First-principles data

O vacancy near the amorphous HfO₂/amorphous InGa₃Zn₂O₈ interface, 0.1 Å into the amorphous HfO2 from interface 2
functional: HSE
remark: one site in one model; shallow levels aren't counted; the defect moves or rebonds away from this site; a lower structure may be missing
charge state stable throughout the band gap of amorphous InGa₃Zn₂O₈: 2 e

interstitial H near the a-Al₂O₃/a-InGa₃Zn₂O₈ interface, 5.7 Å into the amorphous Al2O3 from interface 2, bonded to 1 O at charge +1, bonded to 2 Al at charge -1
functional: TASK
remark: one site in one model; shallow levels aren't counted
charge state stable throughout the band gap of amorphous InGa₃Zn₂O₈: 1 e